| Crystal | System | Method | Remark | Result |
|---|---|---|---|---|
| isolated slab with 8 metal-atom layers built from bulk ferroelectric Pca21 ZrO$_{2}$ in the (011) orientation | polar axis c, with 1 NH3 taken up on each face per 38 Å² cell | PBEsol on r2SCAN+rVV10 geometries | not checked against measurements; includes the effect of the field from its faces' net charge; it may have no barrier to the lower form; rough, as the bare film leaves this phase; only metastable | ΔE per adsorbed NH$_{3}$ with respect to the clean film (negative when adsorption is favored) -0.186 eV |
| free-standing HfO$_{2}$ slab (parent phase: cubic Fm-3m, orientation: (111), cation layers: 5) | with 2 H2O taken up on each face per 44 Å² cell | one-shot HSE06 on r2SCAN+rVV10 orbitals and geometries | the same calculation in r2SCAN+rVV10 missed its lab check; the film left that phase as it relaxed, and what it became depends on the search; the bare film was held to its symmetry | ΔE per adsorbed H$_{2}$O with respect to the clean film (negative when adsorption is favored) -1.500 eV |
| a free-standing (100) film of 8 cation layers cut from tetragonal (P42/nmc) Hf0.5Zr0.5O2 | indexed on a 3.6 × 3.6 × 5.2 Å cell, Hf and Zr in alternate planes, with 1 H2O taken up on each face per 37 Å² cell | PBEsol on r2SCAN+rVV10 geometries | the same calculation in r2SCAN+rVV10 missed its lab check; it may have no barrier to the lower form; rough, as the bare film leaves this phase; only metastable | ΔE per adsorbed H$_{2}$O with respect to the clean film (negative when adsorption is favored) -1.322 eV |